DFT results

When ZnLa6Si2 in P-62m, hexagonal is calculated with DFT-r2SCAN, the rigidity modulus is 20 GPa and the modulus of elasticity is 53 GPa.
When AlNi2Y2 in Immm, orthorhombic (temperature: 800) is calculated with PET-MAD, the CTE anisotropy Δα (max − min over a, b and c) between 300 K and 800 K, from MD using a universal MLIP is 30.8 10⁻⁶/K.
When Ga2AgLiTe4 in I-4, tetragonal is calculated with PBEsol, with the gap widened to HSE06's, the ε_∞ (scissor-corrected to the HSE06 gap) is 7.7 and the static dielectric constant with the band gap corrected to the HSE06 value is 10.2.
We ran a symmetry test for piezoelectricity on FeCa2O3Cl in P4/nmm, tetragonal and found that its maximum energy harvesting figure of merit e31,f²/ε is 0.0 GPa, its d_h is 0.0 pC/N, its max. piezoelectric shear coefficient d_shear is 0.0 pC/N and its maximum thickness-shear electromechanical coupling coefficient k² is 0.0 %.
When SnRu in P2_13, cubic is calculated with Boltzmann equation in r2SCAN, the wave-like tunneling fraction of the lattice thermal conductivity at 300 K from the Boltzmann transport equation with r2SCAN is 2.58 %, the anisotropy factor κ_lat(max)/κ_lat(min) at T = 300 K from the BTE with the r2SCAN meta-GGA is 1.00, the smallest eigenvalue of the κ_L tensor at 300 K (r2SCAN-BTE) is 5.02 W/(m K), the r2SCAN Boltzmann-equation mean phonon linewidth relative to frequency at 300 K is 1.00 %, the BTE-calculated mean phonon thermal conductivity κ_ph at 300 K using the r²SCAN functional is 5.02 W/(m K) and the r2SCAN orientationally averaged lattice thermal conductivity κ_lat for 50 nm grains at 300 K is 3.2 W/(m K).
We ran DFT-HSE06 on yavapaiite-type BaGe(PO4)2 in C2/m and found that its magnetic moment per atom is 0.00 Bohr magnetons per atom.
When AlGa2Te3 in C2/m, monoclinic (temperature: 600, bands: hse06, carriers: holes, doping: 19) is calculated with AMSET without the carriers' screening of phonons (r2SCAN's bands fitted to HSE06's, with spin-orbit coupling), the p-type Seebeck coefficient S (10¹⁹ cm⁻³, 600 K, AMSET) is 440 μV K⁻¹, the AMSET power factor S²σ at optimal hole doping at 600 K is 10.0 μW/(cm K²), the doping-optimised p-type AMSET power factor along the most favourable axis at 600 K is 16.3 μW/(cm K²), the best-to-worst-axis S²σ ratio at 600 K from AMSET, at the hole concentration that maximises the best-axis S²σ is 4.8 and the p-type zT_max at 600 K for an assumed κ_lat is 0.47.
When ordered Cd0.2Zn0.8Te in P3m1, trigonal is calculated with Boltzmann equation in r2SCAN, the wave-like tunneling fraction of the lattice thermal conductivity at 300 K from the Boltzmann transport equation with r2SCAN is 2.22 %, the anisotropy factor κ_lat(max)/κ_lat(min) at T = 300 K from the BTE with the r2SCAN meta-GGA is 1.62, the smallest eigenvalue of the κ_L tensor at 300 K (r2SCAN-BTE) is 4.50 W/(m K), the r2SCAN Boltzmann-equation mean phonon linewidth relative to frequency at 300 K is 1.29 % and the r²SCAN-calculated mean κ_ph at 300 K is 6.4 W/(m K).